Calculated properties

CuPt-ordered Ga2PAs (R3m) by PBEsol -> E_f -0.4 eV/atom
ordered ZnS0.5Se0.5 (R3m) by r²SCAN -> E_f -0.9 eV/atom
Al4P2AsSb (Amm2) by PBEsol+D3(BJ) -> E_f -0.3 eV/atom
Ag2TaNbO6 (R3) by LDA (remark: doubtful: it includes the strain energy of another functional's geometry) -> E_f -2.3 eV/atom